| Formula | Method | Interface energy [J m-2] |
|---|---|---|
| CrP2 on AlN(10-10) | r²SCAN | 2.59 |